TASK on r2SCAN geometries run on ZnO (hexagonal, P63mc) with 6.25% I occupancy on the O site (2.6×10²¹ cm⁻³), periodically repeated neutral dopants, lattice constants fixed at the undoped r2SCAN values, no SOC (remark: the same calculation in HSE06 missed its lab check) finished: band-filling shift of the absorption edge for as many electrons in the rigid bands of the dopant-free host = 1.948 eV, optical effective mass for the same electron doping modeled by a rigid Fermi-level shift in the undoped host = 0.559 m₀, bare plasma energy for the same number of electrons in the rigid bands of the undoped host = 2.55 eV
RPBE on r2SCAN geometries run on amorphous TaC with one added Rh atom, largest-void insertion with ionic relaxation, mean of the per-site values (remark: the same calculation in r2SCAN missed its lab check; a learned potential made the glass; the glass settled further at some sites; other atoms move most in some hops; single hops understate the barrier to diffusion) finished: activation energy of the lowest-barrier elementary jump = 1.76 eV, solution energy at the transition state of the lowest-barrier hop (bulk Rh reference) = 0.85 eV